DFT results

formula, symmetry, functional, electronic permittivity by r2SCAN
BaSSe2, P21, r²SCAN, 6.53